First-principles data

Within r2SCAN, Sc2CuAg (P4/mmm) is found to have an average Bader charge of Sc of 1.52 e, an average Bader charge of Cu of -1.43 e and an average Bader charge of Ag of -1.62 e.
C16H12FeN6S4 (P21/c) was studied in HSE06, where its calculated minimum direct band gap equals 0.77 eV.
Within r²SCAN shifted to the HSE06 gap, Ba2EuTaO6 (R-3) is found to have a RI (long-wavelength limit) of 1.94, an electronic dielectric constant of 3.76, a refractive index at 589 nm of 1.97, a long-wavelength birefringence of 0.005, a birefringence value (Δn) at λ = 589 nm of 0.004 and an Abbe coefficient of 36.
Within r2SCAN, Hg4CdF12 (I4/mmm) is found to have a hyperbolic window width of 0.30 eV and a mean interband ε″ (800–2500 nm) of 1.8.
Within r2SCAN, UCu2Si2 (I4/mmm) is found to have an E_form of -0.43 eV/atom.
Within r2SCAN, Y6MgRu5 (Immm) is found to have a DOS at the Fermi level of 0.57 per eV per atom.
Within r²SCAN+rVV10, YBi4S7 (Cm) is found to have a principal component of the electric field gradient at the yttrium site of 2.38 ×10²¹ V/m² and an EFG asymmetry (Y) of 0.23.
Na2LiPaSe4 (P2/m) was studied in r²SCAN+rVV10 shifted to the HSE06 gap, where its calculated absorption edge offset above E_g equals 0.21 eV, its photon energy hν at the 10 per micron onset of direct absorption equals 2.60 eV, its direct optical absorption coefficient α at λ = 589 nm equals 0.00 per μm and its ideal solar conversion efficiency of a 0.5 micron thick PV cell without phonon-assisted absorption equals 13.5 %.
Ba8Pd5Au (I-4) was studied in r2SCAN, where its average volume per atom equals 34.2 Å³/atom.
CaCr4(PO4)4 (P1) was studied in r²SCAN+U, where its average volume per atom equals 12.3 Å³/atom.
Within r2SCAN, La3Ag3Al8 (Immm) is found to have an unscreened Drude plasma energy of 2.21 eV, a minimum principal-axis bare plasma energy ħω_p,min of 1.97 eV, a lowest bulk plasmon energy of 13.24 eV, a solar energy absorption of an opaque layer of 39 %, a daylight transmittance of a 10 nm film of 15 % and a hyperbolic window width of 0.00 eV.
IrCuAl2 (Cmme) was studied in r2SCAN, where its average volume per atom equals 13.3 Å³/atom.
C18H24K2O8S2 (P-1) was studied in r²SCAN+rVV10, where its incompressibility equals 17 GPa.
Within r2SCAN, Ca2TiO4 (Fddd) is found to have a Bader volume averaged over Ca sites of 12.6 Å^3, a Bader volume averaged over Ti sites of 8.3 Å^3 and a Bader volume averaged over O sites of 16.7 Å^3.
CrThO4(IO3)2 (P212121) was studied in r2SCAN, where its average volume per atom equals 15.0 Å³/atom.
Within r2SCAN, VRu3 (P6_3/mmc) is found to have an Im ε_inter at ħω = 0.5 eV of 99, an Im ε_inter at ħω = 0.75 eV of 69, an Im ε_inter at ħω = 1 eV of 55, an Im ε_inter at ħω = 1.25 eV of 48, an Im ε_inter at ħω = 1.5 eV of 49 and an Im ε_inter at ħω = 2 eV of 49.
Within r2SCAN, Pd2CuIn4 (R-3m) is found to have an average volume per atom of 20.7 Å³/atom.
ZrRuGa (P-62m) was studied in r2SCAN, where its resistivity–mean free path product along the worst axis equals 48.7 ×10⁻¹⁶ Ω m².
Within r²SCAN+rVV10, W3Te2S4 (P3m1) is found to have a modulus of hydrostatic compression of 35.5 GPa.
Within r2SCAN, Ti8C5 (R-3m) is found to have a modulus of hydrostatic compression of 159 GPa.
Within r2SCAN, Rb3AgF4 (Pmn2_1) is found to have an electron band mass of 0.59 m_e.
Within r²SCAN+rVV10, Sr3Sn2N2 (P2_1/m) is found to have a density of states at the Fermi energy including spin-orbit interaction of 0.19 per eV per atom.
Cs2KCr2Br7 (I4/mmm) was studied in r²SCAN+U+rVV10, where its E_form equals -1.50 eV/atom.
ordered Hf0.5Ti0.5I3 (C2/m) was studied in HSE06, where its calculated minimum direct band gap equals 1.74 eV and its calculated energy gap including spin-orbit interaction equals 1.69 eV.
LaCu4GeP2 (P4/nmm) was studied in r2SCAN, where its Cu NQCC (absolute value) equals 5.29 MHz, its maximum copper nuclear quadrupole resonance (NQR) frequency equals 2.72 MHz, its principal component of the electric field gradient at the phosphorus site equals 8.56 ×10²¹ V/m² and its EFG asymmetry (P) equals 0.17.
PbMgI4 (C2/m) was studied in r²SCAN+rVV10, where its principal component of the electric field gradient at the lead site equals 3.88 ×10²¹ V/m², its EFG asymmetry (Pb) equals 0.94, its principal component of the electric field gradient at the magnesium site equals -0.26 ×10²¹ V/m², its EFG asymmetry (Mg) equals 0.65, its Mg NQCC (absolute value) equals 1.27 MHz and its maximum magnesium nuclear quadrupole resonance (NQR) frequency equals 0.357 MHz.
Within r2SCAN, LaRh2IrAl4 (R-3m) is found to have an average Bader charge of La of 1.35 e, an average Bader charge of Rh of -2.40 e, an average Bader charge of Ir of -2.92 e and an average Bader charge of Al of 1.59 e.
Sr4IrGa3 (Pmm2) was studied in r2SCAN (remark: metallic, and in good metals electrons carry most of the heat), where its bulk/shear modulus ratio equals 1.79, its longitudinal sound velocity v_L equals 3.50 km/s, its transverse sound velocity equals 1.98 km/s, its Debye velocity equals 2.20 km/s, its T_D equals 212 K and its glass limit of κ_lat equals 0.43 W/(m·K).
Within r²SCAN + SOC, KBiSnS3 (P2_1/m) is found to have a SOC-induced valence-band spin splitting of 0.00 meV, a valence-band linear Rashba/Dresselhaus spin-splitting coefficient of 0.00 eV Å, a spin-orbit-induced spin splitting in the conduction band of 0.00 meV and a linear spin-splitting coefficient of the conduction band of 0.00 eV Å.
CaInAl (Pnma) was studied in r2SCAN, where its nearest-neighbour bond length d(In–Al) equals 2.78 Å and its nearest-neighbour bond length d(Ca–Al) equals 3.25 Å.
Within r2SCAN, Ca2Pd4GaAs3 (P-4m2) is found to have an E_form of -0.80 eV/atom.
NaFeTiTe3 (P-1) was studied in HSE06, where its calculated minimum direct band gap equals 0.71 eV and its calculated energy gap including spin-orbit interaction equals 0.63 eV.